Calculated properties

## In5SnAsP2Te (P1, no. 1)
DFT (PBEsol) results
enthalpy of formation: -0.13 eV atom⁻¹

## Ag3HfH7 (Fmm2, no. 42)
AM05 results
remark: doubtful: it includes the strain energy of another functional's geometry
enthalpy of formation: 0.04 eV atom⁻¹

## UAsS (I4/mmm)
DFT (PBEsol) results
enthalpy of formation: -1.10 eV atom⁻¹

## GaAl4P5 (I-4m2)
DFT (PBEsol) results
enthalpy of formation: -0.54 eV atom⁻¹